First-principles data

MACE-MPA-0 (machine-learned potential) gives ordered Hf0.5Zr2.5C2 (space group C2/m) (remark: without LO-TO splitting) an ω_max(Γ) of 585 1/cm.